DFT results

MgCdAt$_{4}$ [I4$_{1}$/a, #88]; DFT-LDA; enthalpy of mixing ΔH$_{mix}$ from the P42/nmc end members MgAt$_{2}$ and CdAt$_{2}$ -2.060 meV atom⁻¹